Simulation summary

Q: What does r2SCAN give for B_Si at the a-Ti0.50Si0.50/Si contact (plane 4, site 1, 4 Si neighbours, wide sample 1)?
A: The volume change on adding the dopant is -9.10 Å³, the remaining energy difference once the dopant is removed is -0.00032 eV and the abs(ΔV) remaining after removal of the dopant is 0.16 Å³.